Simulation summary

Task: estimate the PBEsol result for BSiPN4 (space group R3) (+1.5% biaxial strain in the (10-10) plane).
Answer: strain energy per atom 7.375 meV/atom and average in-plane stress (σxx + σyy)/2 (tensile > 0) 6.573 GPa